Calculated properties

1. gaseous IrF(CO), name: carbonylfluoroiridium: binary-encounter-Bethe (BEB) theory on G0W0 levels//ωB97X-D3(BJ) (remark: not checked against measurements) total electron-impact ionization cross section at 100 eV 10.3 Å², total electron-impact ionization cross section at 200 eV 8.76 Å², total electron-impact ionization cross section at 500 eV 5.47 Å², total electron-impact ionization cross section at 1000 eV 3.40 Å²
2. gaseous Al(OiPr)3, name: triisopropoxoaluminium: binary-encounter-Bethe (BEB) theory on G0W0 levels//ωB97X-D3(BJ) (remark: not checked against measurements) total electron-impact ionization cross section at 100 eV 33.5 Å², total electron-impact ionization cross section at 200 eV 26.8 Å², total electron-impact ionization cross section at 500 eV 15.9 Å², total electron-impact ionization cross section at 1000 eV 9.63 Å²
3. gaseous InFBr2, name: dibromofluoroindium: binary-encounter-Bethe (BEB) theory on G0W0 levels//ωB97X-D3(BJ) (remark: not checked against measurements) total electron-impact ionization cross section at 100 eV 12.4 Å², total electron-impact ionization cross section at 200 eV 10.1 Å², total electron-impact ionization cross section at 500 eV 6.12 Å², total electron-impact ionization cross section at 1000 eV 3.77 Å²
4. gaseous Nb(CF3)Cl4, name: tetrachloro(trifluoromethyl)niobium: binary-encounter-Bethe (BEB) theory on Hartree-Fock orbitals with an ωB97M-V threshold (remark: not checked against measurements) total electron-impact ionization cross section at 100 eV 18.5 Å², total electron-impact ionization cross section at 200 eV 15.4 Å², total electron-impact ionization cross section at 500 eV 9.40 Å², total electron-impact ionization cross section at 1000 eV 5.80 Å²
5. gaseous ScCl3(thf), name: trichloro(tetrahydrofuran)scandium: binary-encounter-Bethe (BEB) theory on Hartree-Fock orbitals with an ωB97M-V threshold (remark: not checked against measurements) total electron-impact ionization cross section at 100 eV 22.1 Å², total electron-impact ionization cross section at 200 eV 17.6 Å², total electron-impact ionization cross section at 500 eV 10.4 Å², total electron-impact ionization cross section at 1000 eV 6.29 Å²
6. gaseous CrO2(OEt)2, name: diethoxodioxochromium: binary-encounter-Bethe (BEB) theory on G0W0 levels//ωB97X-D3(BJ) (remark: not checked against measurements) total electron-impact ionization cross section at 100 eV 21.0 Å², total electron-impact ionization cross section at 200 eV 17.6 Å², total electron-impact ionization cross section at 500 eV 10.9 Å², total electron-impact ionization cross section at 1000 eV 6.72 Å²
7. gaseous CrO2(OH)(OtBu), name: (tert-butoxo)(hydroxo)dioxochromium: binary-encounter-Bethe (BEB) theory on Hartree-Fock orbitals with an ωB97M-V threshold (remark: not checked against measurements; its ionization threshold is unsure) total electron-impact ionization cross section at 100 eV 17.7 Å², total electron-impact ionization cross section at 200 eV 15.1 Å², total electron-impact ionization cross section at 500 eV 9.40 Å², total electron-impact ionization cross section at 1000 eV 5.84 Å²
8. gaseous InClBr2, name: dibromochloroindium: binary-encounter-Bethe (BEB) theory on G0W0 levels//ωB97X-D3(BJ) (remark: not checked against measurements) total electron-impact ionization cross section at 100 eV 14.6 Å², total electron-impact ionization cross section at 200 eV 11.4 Å², total electron-impact ionization cross section at 500 eV 6.65 Å², total electron-impact ionization cross section at 1000 eV 4.04 Å²
9. gaseous c-C4F7, name: heptafluorocyclobutyl radical: binary-encounter-Bethe (BEB) theory on G0W0 levels//ωB97X-D3(BJ) (remark: not checked against measurements) total electron-impact ionization cross section at 100 eV 13.8 Å², total electron-impact ionization cross section at 200 eV 12.8 Å², total electron-impact ionization cross section at 500 eV 8.53 Å², total electron-impact ionization cross section at 1000 eV 5.45 Å²
10. gaseous SnHMe3, name: hydridotrimethyltin: binary-encounter-Bethe (BEB) theory on G0W0 levels//ωB97X-D3(BJ) (remark: not checked against measurements) total electron-impact ionization cross section at 100 eV 13.7 Å², total electron-impact ionization cross section at 200 eV 10.4 Å², total electron-impact ionization cross section at 500 eV 5.91 Å², total electron-impact ionization cross section at 1000 eV 3.53 Å²
11. gaseous BF3(PMe3), name: trifluoro(trimethylphosphine)boron: binary-encounter-Bethe (BEB) theory on G0W0 levels//ωB97X-D3(BJ) (remark: not checked against measurements) total electron-impact ionization cross section at 100 eV 16.9 Å², total electron-impact ionization cross section at 200 eV 14.2 Å², total electron-impact ionization cross section at 500 eV 8.73 Å², total electron-impact ionization cross section at 1000 eV 5.39 Å²